First-principles data

Calculations on an O atom (of a hydroxyl; neighbours Zn at 2.00 Å (which has 4 O), In at 2.17 Å (5 O); H at 0.970 Å; 0.97 Å from the defect) at interstitial H (charge +1; as a hydroxyl; nearest metals Zn at 2.4 Å, Ga at 2.5 Å, In at 2.8 Å, In at 2.9 Å and Zn at 2.9 Å) in amorphous-phase InGaZnO<sub>4</sub> (broadened by 1 eV, energy scale aligned to the experimental peak of ZnO) with r²SCAN with a full core hole (remark: not checked against measurements; a learned potential made the glass; includes a lasting rearrangement of the glass) yield a peak cross-section of the O K-edge absorption (1st of 2 peaks) of 1.23 Mb and a peak cross-section of the O K-edge absorption (2nd of 2 peaks) of 0.50 Mb.